At the G0W0@r2SCAN level, eta-MgZn2 (#194) shows an inelastic lifetime τ of 2 eV electrons in the G0W0 approximation of 10.7 fs, a λ_IMFP of electrons at an energy of 2 eV (G0W0) of 11.0 nm, a λ_IMFP of electrons at an energy of 5 eV (G0W0) of 2.77 nm, a hot-hole lifetime at 2 eV (G0W0) of 12.7 fs and a G0W0 hole inelastic mean free path at 2 eV of 11.2 nm.
At the G0W0@r2SCAN level, TiSi2-type titanium digermanide shows an inelastic lifetime τ of 2 eV electrons in the G0W0 approximation of 8.4 fs, a λ_IMFP of electrons at an energy of 2 eV (G0W0) of 2.2 nm, a λ_IMFP of electrons at an energy of 5 eV (G0W0) of 0.9 nm, a hot-hole lifetime at 2 eV (G0W0) of 7.8 fs and a G0W0 hole inelastic mean free path at 2 eV of 4.3 nm.
According to G0W0@r2SCAN, Th2Zn2Te (#166) has an inelastic lifetime τ of 2 eV electrons in the G0W0 approximation of 8.2 fs, a λ_IMFP of electrons at an energy of 2 eV (G0W0) of 0.9 nm, a λ_IMFP of electrons at an energy of 5 eV (G0W0) of 0.3 nm, a hot-hole lifetime at 2 eV (G0W0) of 2.1 fs and a G0W0 hole inelastic mean free path at 2 eV of 1.02 nm.
At the G0W0@r2SCAN level, ordered ScIn0.5Al0.5 (#123) shows an inelastic lifetime τ of 2 eV electrons in the G0W0 approximation of 4.2 fs, a λ_IMFP of electrons at an energy of 2 eV (G0W0) of 1.4 nm, a λ_IMFP of electrons at an energy of 5 eV (G0W0) of 0.51 nm, a hot-hole lifetime at 2 eV (G0W0) of 4.4 fs and a G0W0 hole inelastic mean free path at 2 eV of 2.4 nm.
At the G0W0@r2SCAN level, NaSr2Au4 (#2) (start: r²SCAN) shows an inelastic lifetime τ of 2 eV electrons in the G0W0 approximation of 4.9 fs, a λ_IMFP of electrons at an energy of 2 eV (G0W0) of 1.77 nm, a hot-hole lifetime at 2 eV (G0W0) of 7.4 fs, a G0W0 hole inelastic mean free path at 2 eV of 2.8 nm and a λ_IMFP of electrons at an energy of 5 eV (G0W0) of 0.5 nm.
At the G0W0@r2SCAN level, Sc2AsS (#166) shows an inelastic lifetime τ of 2 eV electrons in the G0W0 approximation of 2.8 fs, a λ_IMFP of electrons at an energy of 2 eV (G0W0) of 0.7 nm, a λ_IMFP of electrons at an energy of 5 eV (G0W0) of 0.6 nm, a hot-hole lifetime at 2 eV (G0W0) of 17.2 fs and a G0W0 hole inelastic mean free path at 2 eV of 6.6 nm.
According to G0W0@r2SCAN, Nb5Si3 (I4/mcm) has an inelastic lifetime τ of 2 eV electrons in the G0W0 approximation of 7.6 fs, a λ_IMFP of electrons at an energy of 2 eV (G0W0) of 2.1 nm, a λ_IMFP of electrons at an energy of 5 eV (G0W0) of 0.5 nm, a hot-hole lifetime at 2 eV (G0W0) of 6.9 fs and a G0W0 hole inelastic mean free path at 2 eV of 1.1 nm.
According to G0W0@r2SCAN, ScMgSn (#139) has an inelastic lifetime τ of 2 eV electrons in the G0W0 approximation of 6.5 fs, a λ_IMFP of electrons at an energy of 2 eV (G0W0) of 1.5 nm, a λ_IMFP of electrons at an energy of 5 eV (G0W0) of 0.71 nm, a hot-hole lifetime at 2 eV (G0W0) of 4.8 fs and a G0W0 hole inelastic mean free path at 2 eV of 2.5 nm.
At the G0W0@r2SCAN level, WRu3 (P63/mmc) shows an inelastic lifetime τ of 2 eV electrons in the G0W0 approximation of 9.0 fs, a λ_IMFP of electrons at an energy of 2 eV (G0W0) of 2.68 nm, a λ_IMFP of electrons at an energy of 5 eV (G0W0) of 1.7 nm, a hot-hole lifetime at 2 eV (G0W0) of 5.2 fs and a G0W0 hole inelastic mean free path at 2 eV of 1.6 nm.
At the G0W0@r2SCAN level, TaPd3 (Pm-3m) shows an inelastic lifetime τ of 2 eV electrons in the G0W0 approximation of 1.9 fs, a λ_IMFP of electrons at an energy of 2 eV (G0W0) of 1.1 nm, a λ_IMFP of electrons at an energy of 5 eV (G0W0) of 1.2 nm, a hot-hole lifetime at 2 eV (G0W0) of 11.0 fs and a G0W0 hole inelastic mean free path at 2 eV of 4.3 nm.
At the G0W0@r2SCAN level, HfZrN (Cmmm) (start: r²SCAN) shows an inelastic lifetime τ of 2 eV electrons in the G0W0 approximation of 5.9 fs, a λ_IMFP of electrons at an energy of 2 eV (G0W0) of 2.1 nm, a hot-hole lifetime at 2 eV (G0W0) of 3.1 fs, a G0W0 hole inelastic mean free path at 2 eV of 0.8 nm and a λ_IMFP of electrons at an energy of 5 eV (G0W0) of 0.7 nm.
According to G0W0@r2SCAN, Sc5Ga2Sb2 (Cmce) has an inelastic lifetime τ of 2 eV electrons in the G0W0 approximation of 4.1 fs, a λ_IMFP of electrons at an energy of 2 eV (G0W0) of 0.7 nm, a λ_IMFP of electrons at an energy of 5 eV (G0W0) of 0.2 nm, a hot-hole lifetime at 2 eV (G0W0) of 5.3 fs and a G0W0 hole inelastic mean free path at 2 eV of 1.1 nm.